Calculated properties

HfZrSe2Te2 (C2/m), 2D form, 1 layer | PBE+D3(BJ) | cleaving energy: 0.46 J m⁻²